Computed values

Task: estimate the r2SCAN result for an O atom (bonded to 2 In and 2 Zn; 3.32 Å from the defect) at an O vacancy holding two H (charge +2; as one H on metal and a hydroxyl; the missing O was bonded to 1 In, 1 Ga and 2 Zn; nearest metals Ga at 1.8 Å, Zn at 2.1 Å, In at 2.3 Å, Zn at 2.5 Å and Zn at 3.3 Å) in non-crystalline InGaZnO₄ formed by cooling at 270 kelvin per picosecond (remark: not checked against measurements; a learned potential made the glass; without the cell's charged background, about 0.2 eV higher per unit of positive charge; with the core hole its sign may differ).
Answer: ΔEB(O 1s, initial state) with respect to the pristine-film O average 0.28 eV and O 1s binding energy shift in the initial-state approximation, relative to the same atom without the defect 0.55 eV